We ran HSE06 on r²SCAN+rVV10 geometries on the tetragonal (P42/nmc) phase of HfO2 with cation-site Nb on 3.12% of cation sites and anion-site N on 1.56% of anion sites (fully relaxed Hf31NbO63N supercell, one special quasi-random structure) (remark: the same calculation in r2SCAN+rVV10 missed its lab check) and found that its relative energy with respect to the ferroelectric Pca2_1 phase is 70.5 meV per formula unit.
When the etch step (*O)3Si(CH3) + H2O(g) → (*O)2Si(CH3)(OH) + *OH (H2O breaking the Si-O back bond) on α-cristobalite SiO2(101) with 4.9 single silanols per nm² (1.63 nm² cell) is calculated with HSE06-D3(BJ)//r²SCAN+rVV10, the computed band gap of the thin slab before the reaction step, including surface states is 7.56 eV, the highest occupied level of the slab relative to the vacuum level before reaction is -8.83 eV, the lowest unoccupied level of the slab relative to the vacuum level before reaction is -1.27 eV, the computed band gap of the thin slab at the transition state, including surface states is 7.17 eV and the computed thin-slab band gap including surface states with the products adsorbed is 7.45 eV.
We ran CCSD(T)//ωB97X-D3(BJ) on the SiH3⁻ + SiH3N fragmentation channel in DEA to gaseous NSi2H6 (parent molecule: disilylaminyl radical) (remark: not checked against measurements) and found that its thermodynamic threshold (T = 0 K) is 2.64 eV.
When the reaction Zr(acac)2* + F* + Hacac(g) → Zr(acac)3* + HF(g) at a top Zr atom (originally bonded to already come out onto the surface, 6.4 Å from its site, and has 6 F) on fluorinated monoclinic ZrO2(-111), with 18.0 F per nm² (in a rebuilt form of the surface, 1.33 nm² cell) is calculated with rev-vdW-DF2//r²SCAN+rVV10 (remark: not checked against measurements; crowded by its periodic images; includes a rearrangement of the surface; the surface has many rebuilt forms, and lower ones may exist; the surface is metastable, as it has a lower form), the ΔE of ligand uptake is 0.23 eV.
When an adatom of Ga on free-standing monolayer GaTe is calculated with r²SCAN+rVV10 with spin–orbit coupling (remark: such values missed their lab check), the E(0/+1) - E_VBM is 1.22 eV, the E_CBM - E(0/+1) is 0.49 eV and the CTL (+1/0) w.r.t. vacuum is -4.18 eV.
When the surface reaction Al(CH3CH(CH2)CH3)(C5H5)* → Al(CH3CH(CH2)CH3)* + C5H5* on RhAl(110) (Al/Rh termination) is calculated with rev-vdW-DF2 (remark: this method puts whole depositions too far uphill), the surface reaction energy ΔE, each adsorbate in its own cell is -0.03 eV.
We ran ωB97M-V//ωB97X-D3(BJ) on the ionizing electron–Ru(OH) collision yielding OH⁺ + Ru + 2e in the gas phase (remark: not checked against measurements; an atom's spin-orbit lowering may be too small) and found that its thermodynamic threshold (T = 0 K) is 16.43 eV.
We ran PBEsol on r²SCAN geometries on substitutional germanium on an titanium site in a-Ti42C17N41 (site-averaged) (remark: not checked against measurements; a learned potential made the glass; some hops end in hardly any well; sites were chosen for an easy hop of the host's atom) and found that its energy barrier for hopping into an adjacent Ti vacancy is 0.95 eV.
We ran LDA on r²SCAN geometries on slip by 1/2[1-10] on (110) in HfN (space group Fm-3m) (remark: not checked against measurements) and found that its unstable SFE with out-of-plane relaxation only is 1570 mJ/m².
When the reaction Ru(tmm)(CO)3 → C7H5O3Ru* + H* (by C-H scission; Ru(tmm)(CO)3 = tricarbonyl(trimethylenemethane)ruthenium) at a full inhibitor layer of butanethiol (bound by BuSH → C4H9S* + ½ H2; 5.4 per nm²) on clean Pt(111) surface (surface cell area 1.67 nm², p = 10 Pa) is calculated with transition-state theory on rev-vdW-DF2//r²SCAN+rVV10 (remark: not checked against measurements; a surface atom is drawn up, over an unknown barrier; from a constrained structure, not a true saddle; the final products' energy is unknown; with estimated vibrations), the log10(net TOF / s⁻¹) at 150 °C, without competing reactions is -51.5, the log10(net TOF / s⁻¹) at 250 °C, without competing reactions is -42.0 and the log10(net TOF / s⁻¹) at 350 °C, without competing reactions is -35.5.
We ran DFT-r2SCAN on an O atom (bonded to 2 In and 1 Ga; 3.32 Å from the defect) at an O vacancy holding one H (charge +1; as H on metal; the missing O was bonded to 3 In and 1 Ga; nearest metals Ga at 1.8 Å, In at 2.3 Å, In at 2.4 Å, In at 2.8 Å and In at 3.7 Å) in amorphous In-Ga oxide (In:Ga = 3:1) (remark: not checked against measurements; a learned potential made the glass; without the cell's charged background, about 0.2 eV higher per unit of positive charge; with the core hole its sign may differ) and found that its ΔEB(O 1s, initial state) with respect to the pristine-film O average is -0.08 eV and its initial-state ΔBE(O 1s) vs. the same atom without the defect is -0.02 eV.
We ran r²SCAN-D4//ωB97X-D3(BJ) on gaseous NiBr (name: nickel monobromide) (remark: not checked against measurements; an electronic state is unsure) and found that its ionisation energy (vertical) is 8.57 eV.
When the reaction [C4H10O3P]H* + HfCl4 → [C4H10O3P]HfCl3* + HCl at a full inhibitor layer of butylphosphonic acid (bound by BuPO3H2 + OH* → PC4H10O3* + H2O; 3.4 per nm²), less one molecule per cell, on amorphous TiO2 surface with an OH density of 4.1 nm⁻² (surface cell area 1.46 nm², p = 10 Pa) is calculated with transition-state theory on r²SCAN+rVV10 (remark: not checked against measurements; an unconfirmed saddle; one patch of a glass that a learned potential made; the reference layer relaxed to a lower form; the separated products may be too high; with estimated vibrations), the log10(net TOF / s⁻¹) at 150 °C, without competing reactions is 4.0, the log10(net TOF / s⁻¹) at 250 °C, without competing reactions is 4.1 and the log10(net TOF / s⁻¹) at 350 °C, without competing reactions is 4.0.
We ran ωB97M-V//ωB97X-D3(BJ) on the gas-phase dissociation GaH(OEt)⁻ → GaH + OEt⁻ (remark: not checked against measurements) and found that its dissociation energy D_0 is 2.22 eV.
When La at Zr's lattice site in an m-ZrO2(010) stack between TiN(001) electrodes (2.7 angstrom from the electrode's outer atomic plane at interface no. 1, bonding partners 1 N and 6 O, 9.2×10¹³ per square centimetre) is calculated with LAK (remark: one site in one model), the change in the electrode's Bader electron count caused by the defect is -0.46 and the atoms-in-molecules (AIM) net charge on the lanthanum atom is 2.19 e.
We ran CCSD(T)//PBE0-D3(BJ) on the gas-phase reaction MoOF4 → MoF4 + O (remark: not checked against measurements) and found that its BDE at 298 K is 575.0 kJ/mol.